Task: estimate the DFT (PBEsol) result for the (110) surface of RuCoGa2 (space group P4/mmm) (4.1 Å film).
Answer: surface energy 2.01 J/m²

Q: What does PBE+D3(BJ) give for the (100) surface of PbMgO2 (space group P4/nmm, No. 129) (8.0 Å film) (remark: doubtful: it includes the strain energy of another functional's geometry)?
A: The surface energy is 0.96 J/m².

Q: What does vdW-DF-cx give for the (110) surface of ZnCdSb4 (space group F222, No. 22) (9.2 Å film) (remark: doubtful: it includes the strain energy of another functional's geometry)?
A: The surface energy is 0.56 J/m².

Q: What does DFT (PBE) give for the (010) surface of Cd4SSeTe2 (space group Cm) (11.0 Å film) (remark: doubtful: it includes the strain energy of another functional's geometry)?
A: The surface energy is 0.19 J/m².

Task: estimate the MACE-MPA-0 (machine-learned potential) result for the (010) surface of Al2BaSi2 (space group Pnma, No. 62) (4.3 Å film).
Answer: surface energy 0.76 J/m²

Q: What does r2SCAN meta-GGA give for the (0001) surface of C40 niobium disilicide (space group P6222, No. 180) (10.9 Å film)?
A: The surface energy is 2.41 J/m².

Q: What does DFT (PBE) give for the (001) surface of orthorhombic lanthanum scandium oxide (8.5 Å film) (remark: doubtful: it includes the strain energy of another functional's geometry)?
A: The surface energy is 1.14 J/m².

Task: estimate the DFT (PBE) result for the (110) surface of KTlI2 (space group P4/mmm) (6.1 Å film).
Answer: surface energy 0.08 J/m²

Task: estimate the PET-MAD-S 1.6 (machine-learned potential) result for the (10-10) surface of Ti3GaBe2 (space group P-3m1, No. 164) (11.0 Å film).
Answer: surface energy 2.15 J/m²

Q: What does DFT (PBEsol) give for the (0001) surface of D019 SnMg3 (12.9 Å film)?
A: The surface energy is 0.57 J/m².

As measured, SiO2 (phase not stated) has a mean surface energy of 0.2577 J/m² (powder, filler surface in air, sum of dispersion and polar components, gravimetric wetting measurement).
Q: What does LAK give for the (100) surface of α-cristobalite silicon(IV) oxide (space group P43212, No. 96) (5.1 Å film) (remark: doubtful: it includes the strain energy of another functional's geometry)?
A: The surface energy is 0.83 J/m².

Task: estimate the DFT-LDA result for the (010) surface of Mo4Ta (space group Fmmm, No. 69) (6.7 Å film).
Answer: surface energy 3.21 J/m²

Task: estimate the DFT (PBEsol) result for the (001) surface of rocksalt manganous oxide (4.3 Å film) (remark: not the ground state).
Answer: surface energy 0.61 J/m²

Task: estimate the PET-MAD-S 1.6 (machine-learned potential) result for the (010) surface of MoWGeSi3 (space group Amm2, No. 38) (6.8 Å film).
Answer: surface energy 2.01 J/m²

Task: estimate the DFT (PBE) result for the (010) surface of RuLuB4 (space group Pbam, No. 55) (11.4 Å film).
Answer: surface energy 2.90 J/m²

Q: What does DFT-LDA give for the (11-20) surface of WMoN2 (space group P3m1) (4.4 Å film) (remark: doubtful: it includes the strain energy of another functional's geometry)?
A: The surface energy is 1.92 J/m².

Q: What does DFT-LDA give for the (11-20) surface of AlIn4P5 (space group R3m, No. 160) (6.1 Å film) (remark: doubtful: it includes the strain energy of another functional's geometry)?
A: The surface energy is 0.86 J/m².

Q: What does DFT (PBE) give for the (001) surface of rock-salt ScN (space group Fm-3m) (4.5 Å film)?
A: The surface energy is 1.17 J/m².

Task: estimate the DFT (PBEsol) result for the (100) surface of Fe2CaPAs (space group I4mm, No. 107) (7.7 Å film).
Answer: surface energy 1.85 J/m²

Q: What does DFT (PBE) give for the (11-20) surface of Ga2NAs (space group P3m1, No. 156) (3.6 Å film)?
A: The surface energy is 0.02 J/m².

Q: What does DFT (PBEsol) give for the (100) surface of RuSrBaO4 (space group I4mm, No. 107) (5.8 Å film)?
A: The surface energy is 1.15 J/m².

Q: What does MACE-MPA-0 (machine-learned potential) give for the (110) surface of NiPdGeSi (space group Pmm2, No. 25) (4.7 Å film)?
A: The surface energy is 0.66 J/m².

Task: estimate the r2SCAN meta-GGA result for the (001) surface of δ-hafnium(III) nitride (9.0 Å film).
Answer: surface energy 1.73 J/m²

Q: What does r2SCAN meta-GGA give for the (11-20) surface of CuNiSb2 (space group P-3m1, No. 164) (4.0 Å film)?
A: The surface energy is 0.74 J/m².

Task: estimate the WC result for the (110) surface of Al5Cu2Ni3 (space group P4/mmm, No. 123) (4.1 Å film) (remark: doubtful: it includes the strain energy of another functional's geometry).
Answer: surface energy 1.77 J/m²

Q: What does PBEsol+D3 give for the (110) surface of CsCl-type AgMg (13.9 Å film) (remark: doubtful: it includes the strain energy of another functional's geometry)?
A: The surface energy is 1.42 J/m².

Q: What does r²SCAN+rVV10 give for the (001) surface of Ni2PtCoSi4 (space group P21/m, No. 11) (7.7 Å film) (remark: doubtful: it includes the strain energy of another functional's geometry)?
A: The surface energy is 1.99 J/m².

Q: What does DFT (PBE) give for the (11-20) surface of barium silicide (BaSi2) (space group P6/mmm, No. 191) (10.2 Å film) (remark: doubtful: it includes the strain energy of another functional's geometry)?
A: The surface energy is 0.32 J/m².

Task: estimate the PW91 result for the (010) surface of MoW (space group Cmmm, No. 65) (18.0 Å film) (remark: doubtful: it includes the strain energy of another functional's geometry).
Answer: surface energy 2.97 J/m²

In experiments on the (110) surface of ZnTe (F-43m), the surface energy is 0.56 J/m² ((110) face, fracture energy, fracture experiments).
Q: What does DFT (PBE) give for the (110) surface of zinc telluride (ZnTe) (8.7 Å film)?
A: The surface energy is 0.24 J/m².

Task: estimate the PET-OMat-S (machine-learned potential) result for the (11-20) surface of PbSn2Si (space group R3m, No. 160) (4.5 Å film).
Answer: surface energy 0.43 J/m²

Q: What does SevenNet-0 (machine-learned potential) give for the (001) surface of Al2GaAs3 (space group Immm, No. 71) (22.4 Å film)?
A: The surface energy is 0.40 J/m².